HSE06 hybrid DFT gives interstitial Si in alpha-quartz SiO2 in P3221 (charge +1, spin 1/2, about C1 symmetry, nucleus: O with 2 Si at 1.61 to 1.63 Å, part of the defect, 5.36 Å from the atom with the most spin) (remark: the state is in doubt) an isotropic hyperfine interaction with the oxygen-17 nucleus of -0.15 MHz, a uniaxial hyperfine constant b of the oxygen-17 nucleus (A∥ = a + 2b) of -0.11 MHz, a ¹⁷O nuclear quadrupole coupling e²Qq/h of -4.75 MHz, a η_EFG of 0.48 and a ∫(ρ↑ − ρ↓) dV over the atom's Voronoi cell of 0.000 electrons.
r2SCAN+rVV10 gives freestanding 1T-SnS2 monolayer with one Cl adatom a most stable charge state for E_F at midgap of 1 e.
r2SCAN-D4/SMD//B3LYP-D4 predicts that Ge–H bond rupture by F⁻(aq) in the Ge model cluster Ge(GeH3)2F–H (plus 3 explicit H2O, etchant conc. 1 M, proceeding associatively) (remark: this method missed its lab check; ωB97M-V's barriers for Ge and SiGe are far above those from measured etch rates) has an overall free-energy barrier ΔG‡ (25 °C, largest climb from the reactants or any earlier minimum) of 135.0 kJ/mol and a log10 of the reaction rate per bond in 1/s from the Eyring equation at 25 °C with 1 M etchant of -10.9.
r2SCAN meta-GGA predicts that the asymmetric Σ3 [1-10] tilt boundary with (552) and (112) boundary planes in RuAl with the CsCl structure has a r_void,max (void center to nearest nucleus) of 1.99 Å.
r2SCAN+rVV10 gives the etch step *AlCl + *Cl → AlCl2(g) (the Al is an adatom, and takes Cl from the terrace) on Al(111) + 0.9 Cl nm⁻² (terrace) (simulation cell with a 1.10 nm² cross-section parallel to the surface) (remark: the saddle may be that of another motion) a zero-point correction to the activation barrier of 0.00 eV.
r2SCAN+rVV10 predicts that a full inhibitor layer of butanal (bound by butanal → C4H7O* + ½ H2) on clean Pt(111) surface (surface cell area 1.67 nm², 5.4 molecules nm⁻²) has a work function of 4.07 eV.
rev-vdW-DF2//r2SCAN+rVV10 predicts that the SiF4/m-HfO2(-111) adsorption system, fluorinated surface with 18.3 fluorine atoms/nm² (0.76 intact molecules per nm²) (remark: not checked against measurements; the surface is metastable, as it has a lower form) has a binding energy to the surface (negative if bound) of -0.25 eV.
r2SCAN + Boltzmann transport gives Ni2ZnGe in Fm-3m (remark: this method missed its lab check; the mean free path is too short for Boltzmann transport to be reliable) a carrier mean free path of the electrons at 295 K, as the ρλ product over the electron-phonon resistivity of 5.05 nm and a current-weighted electron mean free path at 295 K of 6.75 nm.
HSE06 + Boltzmann transport with a constant relaxation time predicts that C15 Al2Sc (r2SCAN-optimized geometry) (remark: the same calculation in r2SCAN missed its lab check on Hall coefficients for a constant mean free path) has a weak-field ordinary Hall coefficient at 295 K of 4.00 ×10⁻¹⁰ m³/C.
ωB97X-D3(BJ) predicts that the gas-phase ligand exchange Ni(EtCp)2 + AlH3 → NiH(EtCp) + AlH2(EtCp) has a reacting Ni-C bond length in reactant 1 of 2.18 Å, a Mayer's bond order for the reacting nickel-carbon bond in the first-listed reactant of 1.85, a first reactant's Hirshfeld charge on nickel of 0.22 e, an Al–H bond length (reacting bond, second reactant) of 1.59 Å, a Mayer bond order of the reacting Al-H bond in the second reactant of 0.95 and a Hirshfeld atomic charge q(Al) in the second reactant of 0.49 e.
r2SCAN meta-GGA gives Cl on Ag's site in Ag in Fm-3m (remark: not checked against measurements) a relative formation energy of Cl (most stable site = 0) of 0.00 eV.
r2SCAN meta-GGA gives a Zn atom (bonded to 4 O; 3.93 Å from the defect) at an O vacancy holding two H (charge +2; as one H on metal and a hydroxyl; the missing O was bonded to 4 Zn; nearest metals Zn at 2.1 Å, Zn at 2.2 Å, Zn at 2.3 Å, Zn at 2.8 Å and Zn at 3.7 Å) in amorphous ternary oxide containing gallium and zinc in a mole ratio of 1 to 5 (remark: such values missed their lab check; a learned potential made the glass) a C_Q(⁶⁷Zn) of 30.5 MHz and a quadrupolar asymmetry of 0.25.